DFT results

crystal	space group	system	theory	theoretical band gap E$_{g}$ [eV]	measured
VFe4AlSi2	R3m	-	PBEsol	0.0	-
orthorhombic GaInO$_{3}$	Cmc2$_{1}$	+2% biaxial strain in (010), no Poisson relaxation	r2SCAN+D3(BJ)	2.0	unstrained GaInO3 (β-Ga2O3 type, C2/m): band gap = 3.3 eV (approximate)
triclinic C$_{9}$H$_{5}$N	P-1	-	RS-DDH	5.2	-
Ir5Si3	Cmmm	-	optB88-vdW	0.0	-
tetragonal ordered Hg$_{0.2}$Mg$_{0.8}$S	I-4	+4.5% [110] uniaxial strain	HSE12	3.6	-
tetragonal La$_{2}$Na$_{2}$SbCl$_{5}$	I4/mmm	under 1 GPa pressure	GW (G₀W₀@r2SCAN)	0.4	-
Pb3Zn2S5	I-4m2	-	LAK	0.9	-
ilmenite-type CuVO3	R-3	+1.5% uniaxial strain along [0001]	BLYP	0.7	-